Calculated properties

## SrMgO2 (space group P4/nmm)
MACE-MPA-0+D3(BJ) (machine-learned potential) results
E_f: -2.87 eV per atom

## intermetallic Ta2Pt3 (space group I4/mmm)
DFT-r2SCAN results
E_f: -0.66 eV per atom

## BiAsOS2 (space group Ima2)
rev-vdW-DF2 results
remark: doubtful: it includes the strain energy of another functional's geometry
E_f: -0.52 eV per atom

## As2SSe2 (space group C2/m)
DFT (LDA) results
E_f: -0.15 eV per atom

## Ag2Al2STe2Se (space group C2)
PET-OMAD-S (machine-learned potential) results
E_f: -0.45 eV per atom

## lithium thallium aluminum fluoride LiTl2AlF6 (space group Fm-3m)
SevenNet-l3i5 (machine-learned potential) results
E_f: -2.78 eV per atom

## Co7Cu (space group Fm-3m)
DFT-HSE06 results
E_f: -0.11 eV per atom

## magnesium beryllium zinc sulfide MgBeZn2S4 (space group R3m)
DFT-PBEsol results
E_f: -0.98 eV per atom